Task: estimate the HSE06 hybrid DFT result for rhombohedral Lu2C3N6 [R32, rhombohedral].
Answer: theoretical largest energy gap near the Fermi level 4.952 eV and theoretical HOMO-LUMO energy gap ΔEHL 4.952 eV

Task: estimate the HSE06 hybrid DFT result for rhombohedral BaLa2RuO6 [R-3, rhombohedral] (remark: doubtful).
Answer: theoretical largest energy gap near the Fermi level 2.109 eV

Q: What does HSE06 hybrid DFT give for Sn substituting for B (site 1 of 2) in Ga3B4P7 [I-4m2] (12.5% Sn)?
A: The theoretical largest energy gap near the Fermi level is 0.708 eV and the theoretical HOMO-LUMO energy gap ΔEHL is 0.000 eV.

Task: estimate the HSE06 hybrid DFT result for Zr3Pt4Sb4 [I-42m].
Answer: theoretical largest energy gap near the Fermi level 1.428 eV and theoretical HOMO-LUMO energy gap ΔEHL 1.428 eV